Crystal, System, Functional, Remark, Lower limit of log10 of the uptake rate on TiN(100) over that on SiO2 (150 °C), Lower limit of log10 of the uptake rate on TiN(100) over that on SiO2 (250 °C), Lower limit of log10 of the uptake rate on TiN(100) over that on SiO2 (350 °C), Upper limit of log10 of the uptake rate on TiN(100) over that on SiO2 (150 °C), Upper limit of log10 of the uptake rate on TiN(100) over that on SiO2 (250 °C), Upper limit of log10 of the uptake rate on TiN(100) over that on SiO2 (350 °C)
bare TiN(100) surface versus an amorphous SiO2 surface with 4.1 OH per nm², "initial uptake of RuO4 after the inhibitor pyrrole (100 Pa; a full layer wherever it stays), gas-phase precursor at a pressure of 10 Pa", transition-state theory on r2SCAN+rVV10 (no better than guessing on published processes), "this method missed its lab check on sticking probabilities; first steps on ideal surfaces, not a film's selectivity; one patch of a glass that a learned potential made; the limits are for a further step that takes 1 s or no time; the slab has a lower form; this approach missed its lab check on selectivity; uptake on SiO2 is rough; uptake on TiN(100) may be too high", 11.3, 10.0, 9.1, 23.4, 22.0, 21.1